LiPbAlBi2 in Pmmm / DFT-LDA (remark: doubtful: the k-mesh, or the interpolation on it, may be too coarse) / density of states within about 0.2 eV of the Fermi level 0.512 states/eV per atom